Relaxed structures from a DFT study of these cases:
- an N dangling bond (backed by two Si) with added F near the interface of Si3N4 on the polar faces of Al0.25Ga0.75N
- an N dangling bond (backed by two Si) near the interface of Si3N4 on the polar faces of Al0.25Ga0.75N

They can include metastable forms and reference structures, such as a clean host or a free molecule. Learned potentials proposed many of the starting structures, and made any amorphous part.

A periodic cell (Al20Ga55H20N146Si50, charge -1), relaxed in r2SCAN:
291
Lattice="11.4786 0 0 -0.4415 11.4701 0 -0.3003 -0.2072 23.7841" pbc="T T T"
H 7.289 10.448 0.034
N 0.031 6.633 0.532
N 10.183 1.232 0.556
N 9.164 4.405 0.683
N 6.971 2.005 0.848
N 3.819 2.723 0.833
N 0.745 3.523 0.834
N 6.078 5.037 0.764
N 2.112 8.909 0.839
N 10.546 9.695 0.817
N 4.293 11.09 0.784
N 8.292 7.379 0.914
N 5.231 8.052 0.905
N 1.622 0.43 0.964
N 3.091 5.815 0.953
N 7.451 10.444 1.031
Ga 8.74 2.489 1.238
Ga 10.124 7.867 1.312
Al 9.233 10.996 1.305
Ga 6.522 0.296 1.43
Ga 3.351 0.902 1.434
Al 0.385 1.69 1.372
Ga 5.67 3.208 1.407
Ga 2.562 4.102 1.444
Ga 10.941 4.87 1.388
Ga 7.83 5.581 1.429
Al 4.757 6.281 1.44
Ga 1.776 7.057 1.363
Al 0.822 10.198 1.409
Ga 6.979 8.65 1.52
Ga 3.892 9.341 1.491
N 9.221 10.942 3.241
N 0.354 1.765 3.29
N 8.781 2.524 3.271
N 10.957 4.852 3.307
N 10.097 7.849 3.284
N 0.852 10.081 3.324
N 6.515 0.213 3.386
N 3.483 0.963 3.387
N 5.644 3.337 3.371
N 2.566 4.064 3.401
N 7.817 5.554 3.362
N 4.818 6.34 3.368
N 1.726 7.12 3.368
N 6.939 8.622 3.442
N 3.887 9.327 3.42
Ga 1.677 0.452 3.914
Ga 10.087 1.249 3.941
Ga 6.988 2.025 3.92
Ga 9.193 4.293 3.945
Al 3.035 5.836 3.91
Ga 10.536 9.655 3.923
Ga 3.89 2.763 3.987
Ga 0.797 3.528 3.964
Al 6.08 5.068 3.97
Ga -0.043 6.615 3.981
Ga 8.323 7.351 3.959
Al 5.211 8.088 4.004
Al 2.128 8.862 3.99
Ga 7.448 10.441 3.961
Ga 4.335 11.151 4.033
N 2.994 5.849 5.845
N 1.688 0.464 5.894
N 10.092 1.232 5.9
N 6.98 1.964 5.904
N 3.887 2.756 5.933
N 0.77 3.551 5.924
N 9.248 4.308 5.902
N 6.102 5.051 5.859
N -0.036 6.563 5.939
N 8.331 7.366 5.905
N 5.186 8.136 5.889
N 2.159 8.856 5.896
N 10.531 9.655 5.881
N 7.417 10.46 5.921
N 4.361 11.134 5.989
Al 6.542 0.219 6.525
Ga 8.755 2.505 6.506
Ga 5.664 3.265 6.528
Ga 2.564 4.058 6.52
Al 10.977 4.808 6.519
Ga 7.87 5.565 6.491
Ga 4.769 6.326 6.511
Al 1.716 7.099 6.485
Ga 10.108 7.877 6.524
Ga 6.973 8.648 6.497
Al 3.888 9.37 6.52
Ga 0.826 10.149 6.545
Ga 9.206 10.92 6.538
Ga 3.447 0.968 6.561
Ga 0.38 1.742 6.553
N 6.534 0.218 8.433
N 10.989 4.793 8.417
N 7.824 5.557 8.43
N 1.724 7.098 8.378
N 6.943 8.627 8.445
N 3.92 9.331 8.412
N 3.419 1.004 8.527
N 0.416 1.702 8.529
N 8.755 2.505 8.453
N 5.628 3.288 8.49
N 2.609 4.01 8.484
N 4.825 6.318 8.474
N 10.104 7.912 8.47
N 0.844 10.193 8.521
N 9.21 10.915 8.493
Ga 9.196 4.314 9.025
Al 6.105 5.035 9.047
Ga -0.041 6.605 9.023
Ga 8.313 7.362 9.012
Al 5.22 8.092 9.027
Ga 10.085 1.237 9.105
Ga 6.978 2 9.087
Al 3.896 2.759 9.101
Ga 0.84 3.519 9.13
Ga 3.019 5.817 9.088
Ga 2.152 8.859 9.11
Ga 7.425 10.41 9.08
Ga 4.308 11.136 9.063
Al 1.716 0.455 9.167
Ga 10.557 9.694 9.187
N 9.194 4.314 10.949
N 6.129 5.002 10.942
N -0.016 6.643 10.946
N 8.344 7.381 10.921
N 5.211 8.088 10.914
N 3.902 2.765 11.001
N 2.966 5.842 11.036
N 7.431 10.411 11.043
N 4.263 11.049 11.005
N 1.685 0.452 11.091
N 10.068 1.295 11.051
N 7.039 1.981 11.06
N 0.819 3.495 11.131
N 2.181 8.806 11.078
N 10.559 9.754 11.209
Ga 10.967 4.867 11.524
Ga 6.465 0.168 11.59
Al 8.786 2.579 11.575
Ga 5.67 3.228 11.63
Ga 7.861 5.621 11.583
Ga 4.784 6.274 11.556
Ga 10.099 7.9 11.602
Ga 6.984 8.596 11.562
Al 3.929 9.268 11.607
Ga 3.474 0.968 11.71
Al 0.351 1.706 11.651
Al 1.671 7.071 11.675
Ga 2.606 4.058 11.784
Ga 9.131 11.025 11.757
Ga 0.945 10.115 11.871
H 0.227 1.504 13.227
H 3.705 1.117 13.285
N 6.1 0.01 13.422
N 8.944 2.942 13.381
N 10.796 5.198 13.449
N 6.984 8.281 13.447
N 8.078 5.769 13.498
N 5.012 6.111 13.452
N 1.397 7.147 13.545
N 9.995 7.814 13.494
N 4.062 8.693 13.554
N 5.582 3.14 13.723
N 2.959 4.277 13.655
N 9.028 -0.01 13.799
N 1.578 9.825 13.811
H 6.556 3.391 13.935
H -0.013 4.53 13.869
Si 9.151 4.562 13.934
Si 8.398 7.415 14.011
Si 5.494 7.62 14.046
H 4.262 9.626 13.953
Si -0.21 6.838 14.117
Si 4.562 4.656 14.211
H 0.456 2.645 14.291
Si 2.387 8.338 14.318
H 9.329 10.967 14.353
Si 5.617 1.341 14.457
Si 6.963 11.178 14.487
Si 8.848 1.717 14.562
N 0.56 3.389 14.994
N 7.272 1.382 15.144
Si 2.181 3.897 15.12
Si 0.9 10.597 15.108
N 1.533 0.8 15.367
N 10.675 10.64 15.527
N 9.209 4.313 15.6
N 3.38 2.735 15.699
N 8.469 7.856 15.715
N 4.667 0.461 15.768
N 10.109 1.831 15.754
N 5.693 7.656 15.755
N 6.593 10.174 15.79
N 4.718 4.834 15.94
N -0.377 6.786 15.865
Si 10.626 3.452 16.024
N 2.812 8.038 16.003
Si -0.094 0.799 16.136
Si 3.029 1.175 16.138
H 9.054 5.106 16.209
N 1.958 5.25 16.247
Si 7.04 8.587 16.308
N 1.288 10.013 16.744
Si 4.551 3.34 16.835
Si 9.813 7.58 16.752
Si 4.375 7.926 16.751
Si 5.277 10.862 16.79
H 6.441 2.062 16.934
Si 0.504 5.745 17.008
Si 3.452 5.39 17.055
Si -0.364 10.193 17.154
N 4.244 9.573 17.381
N 11.082 4.204 17.461
Si 2.51 9.16 17.457
N 5.705 2.361 17.58
H 6.829 6.014 17.645
N 2.6 1.352 17.781
N 10.313 8.903 17.794
N -0.131 0.313 17.851
N 9.405 6.422 17.934
N 6.852 0.114 18.04
N 3.507 3.999 18.047
N 4.061 6.698 17.952
N 7.079 8.763 18.017
H 2.044 0.617 18.192
N 0.605 6.739 18.442
H 8.742 2.132 18.479
Si 7.927 5.972 18.624
Si 2.691 2.728 18.792
Si 7.374 10.355 18.759
N 9.646 2.197 18.939
Si 10.062 3.875 18.901
Si 5.915 1.271 19.025
N 8.358 4.415 19.186
Si 10.564 6.505 19.231
N 2.105 8.842 19.188
Si 10.371 0.685 19.276
N 8.991 10.666 19.319
Si 10.104 9.289 19.502
Si 6.511 8.117 19.59
Si 4.281 6.274 19.682
N 4.992 -0.078 19.823
N 1.326 3.035 19.815
Si 1.605 7.262 19.794
N 10.934 4.965 19.924
N 3.837 2.281 19.965
N 5.422 4.894 20.017
N 2.568 5.859 20.128
N 7.492 6.824 20.072
N 4.899 7.914 20.131
N 6.41 2.478 20.227
N 9.879 7.761 20.177
N 6.663 9.738 20.202
N 2.151 0.315 20.347
Si 7.116 4.042 20.294
Si 1.716 10.062 20.436
Si 1.131 4.647 20.47
N -0.032 9.882 20.457
Si 4.904 3.358 20.613
Si 3.781 0.723 20.656
Si 4.802 9.724 20.685
N 11.007 0.958 20.945
Si 1.129 1.594 20.888
H -0.394 10.715 20.949
Si 8.67 7.318 21.329
N 0.696 7.353 21.408
H 0.155 8.218 21.372
N 3.131 9.875 21.532
Si 7.303 10.077 21.826
N 7.342 4.322 22.034
N 8.578 0.041 22.096
N 0.77 4.808 22.182
N 9.551 5.983 22.203
N 8.107 8.607 22.224
N 4.064 0.936 22.335
N 4.501 3.642 22.265
N 5.521 10.109 22.285
Si 9.751 1.16 22.38
N 1.662 2.283 22.387
N 10.097 2.993 22.388
H 5.457 6.136 22.387
Si -0.172 6.219 22.492
Si 8.958 4.364 22.686
Si 5.759 4.749 22.791
Si 4.058 10.822 22.814
Si 3.412 2.407 22.893
Si 0.345 3.321 22.887
H 1.889 8.688 23.601
H 10.187 9.48 23.576
H 7.933 7.382 23.683
H 4.966 7.918 23.668

A periodic cell (Al20Ga55H20N146Si50, charge +1), relaxed in r2SCAN:
291
Lattice="11.4786 0 0 -0.4415 11.4701 0 -0.3003 -0.2072 23.7841" pbc="T T T"
H 7.288 10.398 0.022
N 10.185 1.221 0.521
N 0.033 6.631 0.531
N 9.168 4.403 0.679
N 3.825 2.719 0.832
N 0.746 3.521 0.835
N 6.082 5.03 0.762
N 2.116 8.903 0.834
N 10.552 9.69 0.813
N 4.296 11.083 0.779
N 6.983 1.993 0.852
N 8.297 7.369 0.917
N 5.235 8.047 0.9
N 1.628 0.426 0.955
N 3.091 5.808 0.951
N 7.458 10.432 1.016
Ga 8.76 2.495 1.248
Ga 10.129 7.864 1.326
Al 9.239 10.982 1.313
Ga 6.526 0.271 1.435
Ga 3.357 0.899 1.445
Al 0.388 1.689 1.37
Ga 5.667 3.208 1.412
Ga 10.944 4.871 1.397
Ga 7.833 5.573 1.442
Al 4.763 6.278 1.446
Ga 1.775 7.058 1.373
Al 0.828 10.188 1.413
Ga 2.563 4.093 1.455
Ga 6.982 8.638 1.53
Ga 3.893 9.331 1.496
N 9.223 10.938 3.235
N 0.356 1.758 3.28
N 8.784 2.518 3.258
N 10.959 4.847 3.308
N 10.099 7.846 3.285
N 0.856 10.081 3.32
N 6.52 0.21 3.378
N 3.484 0.958 3.385
N 5.653 3.327 3.362
N 2.57 4.062 3.4
N 7.819 5.549 3.364
N 4.816 6.332 3.365
N 1.731 7.114 3.365
N 6.941 8.617 3.442
N 3.891 9.323 3.418
Ga 1.678 0.447 3.928
Ga 10.092 1.241 3.945
Ga 6.993 2.018 3.935
Al 3.037 5.832 3.928
Ga 10.54 9.652 3.929
Ga 3.894 2.758 3.993
Ga 0.799 3.523 3.969
Ga 9.196 4.29 3.952
Al 6.083 5.063 3.975
Ga -0.04 6.611 3.988
Ga 8.326 7.347 3.969
Al 5.212 8.083 4.01
Al 2.132 8.86 3.995
Ga 7.453 10.435 3.968
Ga 4.337 11.145 4.037
N 2.995 5.846 5.85
N 1.691 0.461 5.896
N 10.094 1.229 5.896
N 6.983 1.96 5.904
N 3.89 2.753 5.932
N 0.773 3.546 5.922
N 9.249 4.303 5.901
N 6.102 5.046 5.859
N -0.033 6.56 5.939
N 8.333 7.362 5.907
N 5.188 8.131 5.89
N 2.16 8.853 5.896
N 10.534 9.653 5.88
N 7.419 10.457 5.92
N 4.364 11.131 5.986
Al 6.544 0.214 6.531
Ga 8.758 2.501 6.513
Ga 5.666 3.262 6.534
Ga 2.566 4.054 6.526
Al 10.979 4.804 6.522
Ga 7.871 5.561 6.495
Ga 4.771 6.323 6.518
Al 1.717 7.097 6.492
Ga 10.11 7.875 6.528
Ga 6.974 8.644 6.501
Al 3.89 9.366 6.523
Ga 9.208 10.917 6.54
Ga 3.45 0.965 6.566
Ga 0.381 1.739 6.559
Ga 0.828 10.145 6.551
N 6.535 0.215 8.435
N 10.991 4.791 8.419
N 7.826 5.554 8.432
N 1.725 7.095 8.383
N 6.944 8.625 8.446
N 3.921 9.329 8.414
N 3.421 1.002 8.529
N 0.417 1.701 8.532
N 8.757 2.502 8.455
N 5.629 3.284 8.494
N 2.61 4.007 8.488
N 4.825 6.316 8.478
N 10.105 7.91 8.472
N 0.846 10.192 8.525
N 9.212 10.915 8.493
Ga 9.198 4.312 9.026
Al 6.107 5.033 9.047
Ga -0.041 6.603 9.024
Ga 8.314 7.36 9.012
Al 5.222 8.091 9.027
Ga 10.087 1.236 9.108
Ga 6.981 1.997 9.088
Al 3.897 2.757 9.102
Ga 0.839 3.517 9.131
Ga 3.02 5.815 9.088
Ga 2.153 8.857 9.11
Ga 7.428 10.407 9.078
Ga 4.309 11.134 9.062
Al 1.718 0.454 9.17
Ga 10.558 9.692 9.184
N 6.13 5.002 10.945
N -0.017 6.642 10.95
N 8.344 7.381 10.923
N 5.212 8.086 10.917
N 3.903 2.764 11.007
N 9.194 4.312 10.952
N 2.967 5.839 11.043
N 7.434 10.409 11.041
N 4.263 11.048 11.006
N 1.691 0.455 11.101
N 10.07 1.296 11.055
N 7.04 1.978 11.063
N 0.82 3.496 11.137
N 2.18 8.804 11.081
N 10.56 9.753 11.207
Ga 10.965 4.867 11.521
Ga 4.787 6.273 11.55
Ga 6.469 0.163 11.581
Al 8.787 2.578 11.575
Ga 5.675 3.229 11.62
Ga 7.863 5.62 11.577
Ga 10.098 7.901 11.597
Ga 6.985 8.597 11.559
Al 3.929 9.267 11.601
Ga 3.481 0.965 11.709
Al 0.351 1.707 11.656
Al 1.669 7.07 11.67
Ga 9.133 11.024 11.748
Ga 2.606 4.055 11.769
Ga 0.942 10.116 11.858
H 0.228 1.519 13.237
H 3.756 1.133 13.292
N 6.101 -0.005 13.415
N 8.937 2.945 13.385
N 10.788 5.201 13.451
N 8.07 5.772 13.499
N 5.008 6.109 13.456
N 9.992 7.814 13.494
N 6.979 8.285 13.451
N 1.399 7.138 13.55
N 4.058 8.689 13.557
N 5.583 3.14 13.73
N 2.968 4.275 13.668
N 9.027 -0.007 13.799
N 1.572 9.819 13.813
H 6.56 3.384 13.937
H -0.022 4.533 13.865
Si 9.143 4.564 13.933
H 4.26 9.626 13.947
Si 8.394 7.417 14.007
Si 5.49 7.625 14.043
Si -0.216 6.836 14.114
Si 4.583 4.652 14.218
H 0.45 2.659 14.289
Si 2.385 8.338 14.311
H 9.328 10.968 14.347
Si 5.613 1.335 14.427
Si 6.964 11.175 14.478
Si 8.841 1.716 14.558
N 0.552 3.396 15.002
N 7.261 1.378 15.139
Si 2.163 3.915 15.133
Si 0.892 10.595 15.104
N 1.527 0.8 15.366
N 10.669 10.644 15.529
N 9.199 4.322 15.603
N 3.356 2.752 15.711
N 8.466 7.856 15.716
N 4.66 0.475 15.761
N 10.097 1.837 15.762
N 5.69 7.654 15.756
N 6.588 10.175 15.787
N 4.724 4.835 15.949
N -0.379 6.792 15.868
Si 10.613 3.458 16.025
N 2.811 8.039 16.008
Si -0.103 0.805 16.129
Si 3.022 1.174 16.126
H 9.043 5.12 16.203
N 1.958 5.263 16.257
Si 7.037 8.588 16.298
Si 9.809 7.585 16.749
N 1.283 10.017 16.745
Si 4.549 3.347 16.836
Si 4.376 7.928 16.751
Si 5.274 10.871 16.771
H 6.433 2.062 16.927
Si 0.495 5.754 17.009
Si 3.456 5.399 17.059
Si -0.367 10.199 17.151
N 4.236 9.584 17.372
N 11.077 4.211 17.465
Si 2.503 9.164 17.454
N 5.69 2.347 17.574
H 6.821 6.026 17.658
N 2.597 1.353 17.777
N 10.308 8.91 17.796
N -0.134 0.318 17.855
N 9.405 6.437 17.947
N 6.846 0.116 18.033
N 4.064 6.705 17.957
N 7.076 8.766 18.011
N 3.504 4.003 18.05
H 1.99 0.637 18.153
N 0.604 6.747 18.448
H 8.75 2.137 18.473
Si 7.927 5.976 18.625
Si 7.37 10.36 18.743
Si 2.681 2.727 18.788
Si 10.063 3.881 18.901
Si 5.91 1.266 19.015
N 9.644 2.205 18.954
N 8.359 4.423 19.191
Si 10.568 6.513 19.236
N 2.108 8.846 19.19
Si 10.367 0.691 19.273
N 8.982 10.674 19.327
Si 10.101 9.302 19.491
Si 6.507 8.128 19.576
Si 4.279 6.278 19.681
N 4.988 -0.08 19.823
N 1.321 3.03 19.821
Si 1.607 7.265 19.794
N 10.938 4.972 19.926
N 3.836 2.285 19.957
N 5.426 4.9 20.013
N 2.569 5.86 20.13
N 7.494 6.843 20.081
N 4.899 7.92 20.132
N 6.404 2.48 20.21
N 9.875 7.776 20.182
N 6.654 9.748 20.188
Si 7.12 4.042 20.294
N 2.15 0.314 20.353
Si 1.712 10.062 20.434
Si 1.134 4.649 20.473
N -0.036 9.886 20.455
Si 4.897 3.368 20.609
Si 3.78 0.733 20.652
Si 4.789 9.726 20.668
Si 1.13 1.592 20.898
N 10.999 0.953 20.965
H -0.401 10.706 20.966
Si 8.672 7.319 21.326
N 0.685 7.356 21.402
H 0.157 8.228 21.375
N 3.133 9.871 21.535
Si 7.277 10.094 21.801
N 8.562 0.073 22.046
N 7.343 4.316 22.03
N 0.771 4.814 22.183
N 9.545 5.996 22.203
N 8.111 8.645 22.206
N 4.074 0.94 22.33
N 4.502 3.643 22.261
N 5.524 10.131 22.27
Si 9.771 1.193 22.386
N 1.665 2.284 22.392
N 10.1 3.005 22.38
H 5.466 6.137 22.384
Si -0.171 6.225 22.502
Si 8.956 4.371 22.689
Si 5.76 4.749 22.794
Si 4.044 10.825 22.817
Si 3.416 2.41 22.897
Si 0.353 3.329 22.893
H 1.893 8.677 23.597
H 10.211 9.474 23.572
H 7.936 7.34 23.69
H 4.965 7.9 23.664

A periodic cell (Al20Ga55H20N146Si50, charge +1), relaxed in r2SCAN:
291
Lattice="11.4786 0 0 -0.4415 11.4701 0 -0.3003 -0.2072 23.7841" pbc="T T T"
N 10.172 1.236 0.483
N 0.012 6.643 0.514
N 9.147 4.434 0.673
N 6.956 1.999 0.814
N 3.808 2.724 0.836
N 0.728 3.537 0.832
N 6.061 5.035 0.755
N 2.096 8.907 0.837
N 10.537 9.696 0.782
N 4.278 11.088 0.786
N 1.615 0.427 0.931
N 3.076 5.813 0.924
N 8.277 7.381 0.879
N 5.213 8.048 0.902
N 7.454 10.403 0.959
Ga 8.717 2.495 1.23
Ga 10.125 7.867 1.315
Al 9.231 11 1.287
Ga 6.528 0.288 1.411
Al 0.38 1.691 1.351
Ga 5.66 3.199 1.416
Ga 10.927 4.876 1.399
Al 4.733 6.272 1.45
Ga 1.769 7.055 1.369
Al 0.821 10.203 1.419
Ga 3.327 0.913 1.459
Ga 2.553 4.11 1.46
Ga 7.804 5.57 1.456
Ga 6.954 8.625 1.544
Ga 3.87 9.333 1.503
N 8.773 2.525 3.245
N 9.206 10.944 3.205
N 0.344 1.762 3.267
N 10.944 4.855 3.306
N 10.08 7.852 3.265
N 0.842 10.085 3.32
N 6.514 0.202 3.355
N 3.473 0.962 3.39
N 5.638 3.331 3.365
N 2.557 4.065 3.402
N 7.803 5.554 3.366
N 4.802 6.334 3.366
N 1.715 7.118 3.361
N 6.931 8.613 3.439
N 3.878 9.325 3.419
Ga 1.664 0.454 3.931
Ga 10.08 1.25 3.933
Ga 6.982 2.018 3.922
Al 3.021 5.835 3.931
Ga 10.525 9.659 3.922
Ga 3.882 2.764 3.998
Ga 0.786 3.524 3.967
Ga 9.184 4.289 3.953
Al 6.065 5.064 3.982
Ga -0.053 6.617 3.986
Ga 8.317 7.347 3.977
Al 5.197 8.081 4.015
Al 2.117 8.862 3.997
Ga 7.442 10.438 3.965
Ga 4.332 11.149 4.034
N 1.681 0.464 5.896
N 10.085 1.23 5.886
N 6.975 1.96 5.895
N 3.881 2.755 5.935
N 0.762 3.549 5.919
N 9.239 4.305 5.899
N 6.094 5.049 5.862
N 2.986 5.849 5.85
N -0.045 6.565 5.935
N 8.325 7.364 5.907
N 5.18 8.133 5.891
N 2.151 8.856 5.896
N 10.522 9.655 5.871
N 7.411 10.457 5.913
N 4.358 11.133 5.982
Al 6.537 0.216 6.53
Ga 8.749 2.501 6.51
Ga 5.659 3.261 6.535
Ga 2.556 4.056 6.528
Al 10.97 4.807 6.523
Ga 7.862 5.561 6.5
Ga 4.762 6.324 6.523
Al 1.708 7.099 6.494
Ga 10.101 7.879 6.532
Ga 6.966 8.647 6.506
Al 3.883 9.37 6.526
Ga 9.2 10.921 6.54
Ga 3.443 0.967 6.568
Ga 0.371 1.742 6.56
Ga 0.818 10.149 6.551
N 6.532 0.216 8.434
N 10.986 4.794 8.419
N 7.822 5.557 8.434
N 1.72 7.097 8.382
N 6.941 8.627 8.449
N 3.918 9.331 8.415
N 3.418 1.001 8.529
N 0.412 1.703 8.53
N 8.752 2.504 8.453
N 5.627 3.285 8.493
N 2.606 4.008 8.487
N 4.822 6.318 8.48
N 10.1 7.913 8.472
N 0.84 10.194 8.523
N 9.206 10.917 8.491
Ga 9.193 4.313 9.03
Ga -0.045 6.606 9.028
Ga 8.31 7.362 9.019
Al 5.218 8.092 9.033
Ga 10.082 1.238 9.11
Ga 6.976 1.997 9.093
Al 3.894 2.757 9.105
Ga 0.837 3.519 9.134
Al 6.103 5.034 9.053
Ga 3.016 5.816 9.092
Ga 2.149 8.859 9.111
Ga 7.423 10.41 9.085
Ga 4.306 11.136 9.071
Al 1.714 0.456 9.172
Ga 10.553 9.695 9.188
N 6.129 5.001 10.947
N 8.342 7.382 10.93
N 5.213 8.088 10.922
N 3.904 2.762 11.005
N 9.192 4.314 10.955
N 2.968 5.841 11.041
N -0.019 6.645 10.951
N 7.432 10.411 11.047
N 4.266 11.049 11.014
N 1.69 0.456 11.101
N 10.069 1.297 11.056
N 7.04 1.976 11.065
N 0.821 3.497 11.136
N 2.181 8.805 11.079
N 10.558 9.755 11.21
Ga 10.967 4.867 11.521
Ga 6.468 0.164 11.599
Al 8.784 2.579 11.579
Ga 5.673 3.226 11.627
Ga 7.86 5.621 11.586
Ga 4.785 6.273 11.558
Ga 10.097 7.903 11.604
Ga 6.985 8.6 11.568
Al 3.929 9.267 11.607
Ga 3.48 0.969 11.716
Al 0.352 1.71 11.656
Al 1.672 7.07 11.671
Ga 2.61 4.057 11.783
Ga 9.132 11.026 11.753
Ga 0.945 10.116 11.859
H 0.222 1.521 13.236
H 3.755 1.125 13.299
N 6.109 -0.003 13.437
N 8.934 2.947 13.389
N 10.797 5.199 13.45
N 8.079 5.777 13.508
N 5.022 6.112 13.459
N 1.404 7.14 13.547
N 9.997 7.821 13.504
N 6.986 8.298 13.464
N 4.064 8.688 13.564
N 5.6 3.135 13.725
N 2.984 4.266 13.659
N 9.027 -0.004 13.81
N 1.588 9.82 13.806
H 6.578 3.377 13.929
H -0.006 4.537 13.861
Si 9.151 4.567 13.933
Si 8.399 7.422 14.012
Si 5.497 7.622 14.045
H 4.263 9.626 13.953
Si -0.205 6.838 14.105
Si 4.59 4.648 14.207
H 0.468 2.663 14.277
Si 2.389 8.334 14.312
H 9.336 10.975 14.352
Si 5.616 1.335 14.454
Si 6.969 11.179 14.503
Si 8.847 1.72 14.565
N 0.582 3.388 15.001
Si 2.207 3.888 15.116
Si 0.915 10.603 15.091
N 7.272 1.38 15.167
N 1.558 0.805 15.349
N 10.689 10.659 15.512
N 9.222 4.325 15.604
N 3.412 2.728 15.71
N 8.469 7.871 15.731
N 4.682 0.444 15.796
N 10.116 1.843 15.755
N 5.692 7.664 15.763
N 6.613 10.194 15.837
N 4.756 4.824 15.946
N -0.36 6.793 15.861
Si 10.64 3.462 16.013
N 2.808 8.04 16.016
Si -0.068 0.823 16.103
Si 3.048 1.166 16.135
H 9.091 5.135 16.194
N 1.99 5.245 16.25
Si 7.033 8.595 16.31
Si 9.83 7.59 16.734
Si 4.369 7.928 16.748
N 1.296 10.028 16.74
Si 4.591 3.326 16.835
Si 5.28 10.849 16.822
H 6.472 2.026 16.941
Si 3.489 5.378 17.045
Si 0.534 5.753 16.987
Si -0.355 10.217 17.13
Si 2.511 9.174 17.45
N 4.246 9.562 17.405
N -0.376 4.217 17.456
N 5.737 2.326 17.59
H 6.829 5.994 17.58
N -0.096 0.34 17.834
N 2.591 1.342 17.774
N 10.327 8.922 17.781
N 9.408 6.43 17.919
N 4.084 6.693 17.962
N 7.044 8.774 18.049
H 1.962 0.644 18.144
N 3.546 3.996 18.055
N 6.862 0.054 18.174
H 8.767 2.136 18.445
N 0.625 6.753 18.431
Si 7.924 5.939 18.558
Si 2.717 2.717 18.769
Si 7.487 10.329 18.787
N 9.66 2.216 18.925
Si 10.071 3.887 18.875
Si 5.894 1.272 19.055
Si 10.414 0.727 19.247
N 8.358 4.411 19.171
Si 10.585 6.495 19.192
N 2.106 8.872 19.217
N 9.064 10.707 19.304
Si 10.134 9.312 19.477
Si 6.46 8.085 19.563
Si 4.252 6.233 19.669
N 1.394 3.046 19.839
Si 1.6 7.278 19.794
N 3.939 2.216 19.873
N 10.935 4.969 19.919
N 4.521 11.273 19.859
N 5.415 4.889 20.018
N 7.445 6.788 20.017
N 2.561 5.87 20.134
N 9.895 7.769 20.121
N 4.866 7.947 20.159
N 6.424 2.471 20.254
Si 7.124 4.035 20.29
N 2.139 0.323 20.363
N 7.071 9.502 20.372
Si 1.138 4.66 20.469
N -0.067 9.897 20.504
Si 1.653 10.075 20.457
Si 3.777 0.713 20.636
Si 4.915 3.345 20.612
Si 4.519 9.625 20.744
Si 1.132 1.616 20.907
N 10.999 0.997 20.956
H -0.434 10.749 20.964
Si 8.656 7.304 21.157
N 0.685 7.378 21.395
H 0.157 8.251 21.362
N 7.961 8.936 21.624
N 3.002 9.823 21.635
Si 7.089 10.496 21.838
N 8.394 0.387 21.992
N 7.326 4.354 22.024
N 4.472 3.641 22.246
N 0.751 4.85 22.174
N 9.49 6.096 22.187
N 5.421 10.17 22.206
N 4.025 0.951 22.316
Si 9.736 1.299 22.355
N 1.647 2.317 22.399
N 10.09 3.08 22.37
H 5.425 6.141 22.382
Si -0.177 6.267 22.488
Si 8.924 4.414 22.694
Si 5.73 4.752 22.788
Si 3.959 10.86 22.846
Si 3.385 2.424 22.906
Si 0.342 3.371 22.895
H 10.305 9.516 23.544
H 7.902 7.166 23.649
H 1.878 8.688 23.6
H 4.931 7.884 23.666
H 6.945 10.026 23.767
